compound & case & method & remark & isotropic ⁶⁹Ga hyperfine coupling [MHz] & principal ⁶⁹Ga hyperfine value (smallest in size) [MHz] & principal ⁶⁹Ga hyperfine value (middle in size) [MHz] & principal ⁶⁹Ga hyperfine value (largest in size) [MHz] \\
\hline
underdense amorphous InGaZnO₄ of density 4.75 g/cm³ & Ga atom (neighbours O at 1.83, 1.83, 1.84 and 1.86 Å; nearest metal In at 2.98 Å; 3.48 Å from the defect) at interstitial H (charge 0; as H on metal; nearest metals Zn at 1.6 Å, Ga at 3.5 Å, Ga at 4.1 Å, Ga at 4.2 Å and In at 4.4 Å) & LAK on r2SCAN geometries & a learned potential made the glass; the isotropic part lacks core polarization; this form is never the stable one in HSE06 & -41.2 & -39.0 & -41.6 & -43.0 \\